Calculated properties

## TlAuThTe3 (Cmcm, no. 63)
r2SCAN with spin–orbit coupling results
SOC-induced valence-band spin splitting: 0.00 meV
coefficient α of the SOC-induced valence-band spin splitting: 0.00 eV Å
spin splitting of the conduction band: 0.00 meV
SOC-induced spin-splitting parameter α (conduction band): 0.00 eV Å

## silicon(IV) selenide (SiSe2) (Cmc2_1, no. 36)
HSE06 results
computed minimum direct energy gap: 2.02 eV
computed band gap including spin-orbit coupling: 1.84 eV
measured: SiSe2 (phase not stated): band gap 2.4 eV

## Ba2SrPd4Sb3 (P-4m2, no. 115)
r2SCAN+rVV10 results
average volume per atom: 25 Å3/atom

## MgTiNiPt (F-43m, no. 216)
r²SCAN results
CIELAB lightness L*: 75
a* coordinate in CIELAB color space: 9
yellowness (b*): -2
CIELAB chroma: 9